| Formula | Symmetry | System | Theory | Result |
|---|---|---|---|---|
| BaSe₃Ta | P6₃/mmc | (101̄0) facet, 6.1 Å thin film | r2SCAN | work function 3.0 eV |
| In₄MnRh₅ | P4/mmm | (110) facet, 6.7 Å thin film | HSE03 | calculated band gap 0.0 eV |
| Cu₂MgPd₃ | - | (101̄0) slab, t_film ≈ 7 Å, surface ∥ parent {211}_cubic | mBEEF | density of states within about 0.2 eV of the Fermi level 0.289 states/eV per atom |
| SSeZn₂ | Pmc2₁ | neutral zinc vacancy (site 1 of 4), 32-site supercell, all Δμ = 0 relative to the elemental phases | PET-OMat-S (machine-learned potential) | formation energy 3.1 eV |